formula, case, method, lowest Sb–Cl WBI, max. WBI(Sb–Cl), Sb-OH bond order (Wiberg)
[SbCl2(OH)2]- (solvent: water), "four-coordinate seesaw, total spin 0", ωB97M-V/SMD//B3LYP-D4 with no outer waters, 0.42, 0.53, 0.68